Computed values

formula; symmetry; case; theory; result
HfCo₂PdSi₄; Pm; -; r2SCAN; average DOS within approximately ±0.2 eV of the Fermi level 0.392 states/eV per atom
TaIr3; Pm-3m; on the lattice of HfIr3; PBE; lowest optical-branch frequency at the BZ center (negative for an imaginary mode) 109.0 cm^-1
cuprous iodide (CuI); -; two-dimensional structure, in-plane uniaxial ε = +3%, ⊥ shortest lattice translation; HSEsol; computed bandgap energy 3.4 eV
CoNi2CuAl4; Pmmm; +0.75% uniaxial strain along [001]; PBEsol; longest Co–neighbour distance in the first coordination sphere 2.475 Å